Compound	Space group	Case	Method	Remark	Result
Hf1 Nb1 Pt14	Cmmm, orthorhombic	-	vdW-DF2	-	density of states within about 0.4 eV of the Fermi energy 0.869 states/eV per atom
Al4 Ir2 Ni1 Ru1	P4mm, tetragonal	neutral Ru-on-Ir antisite defect (Ru$_{Ir}$) (14-fold site), simulation box of 32 atoms	r²SCAN	-	avg. 1NN radial relaxation around the defect (+ outward, − inward) -0.017 Å; maximum change in position of a host atom 0.042 Å
ordered GaSe$_{0.5}$S$_{0.5}$	P2/m, monoclinic	nanosheet, number of layers: 1	r²SCAN+D3(BJ)	doubtful	directional harmonic mean hole mass ⟨1/m$_h$*⟩⁻¹ 3.243 m0
Ni3 Ru1 Y4	P4/mmm, tetragonal	(110) facet, film 4.7 angstroms in thickness	r²SCAN+rVV10	doubtful: it includes the strain energy of another functional's geometry	γ$_{surf}$ 1.38 J/m2
C1 N3 Zr4	P4/mmm, tetragonal	(110) facet, film 4.6 angstroms in thickness	r²SCAN	-	average nearest-neighbor distance ⟨d$_{NN}$⟩ 2.216 Å; distance between the top and bottom atomic planes of the slab 2.430 Å; shortest interatomic distance 2.162 Å
Ba3Pt7Cu2	R-3m	neutral Ba vacancy (20-fold site), 36-atom cell	HSE06	-	density of states within about 0.4 eV of the Fermi energy 0.298 states/eV per atom
In3 Te3 Y10	P-62m, hexagonal	substitutional Br impurity at the Te site (Br$_{Te}$), 1/6 substitution	LDA	-	density of states within about 0.4 eV of the Fermi energy 0.842 states/eV per atom
Sr3Zn3SiGe2	R32	-	PBEsol	-	aggregate compressional wave velocity V$_P$ 4.572 km/s; transverse wave speed c$_T$ in a polycrystalline solid 2.765 km/s; Debye temperature (elastic) 316.6 K
UTcC2	Pnma	(001) surface, 16.4 Å film	HSEsol	-	theoretical E$_{gap}$ 0.00 eV
B3 Ru2	P6$_3$/mmc, hexagonal	-	HISS+SOC	-	density of states within about 0.4 eV of the Fermi energy 0.148 states/eV per atom
Ba1 Bi1 Sb1 Zn1	I4/mmm, tetragonal	(100) facet, film 4.5 angstroms in thickness	HISS	-	theoretical smallest direct gap 0.899 eV
Ge3 Mo1 Pt2	Pmc2$_1$, orthorhombic	neutral Ge vacancy (V$_{Ge}$) (next to 2 Ge, 1 Mo and 5 Pt), 24-atom host supercell, chemical potentials taken from the elemental phases	SevenNet-0 (machine-learned potential)	doubtful: it relaxed to a cell whose proportions differ from the given one's by over 8%	defect formation energy 1.21 eV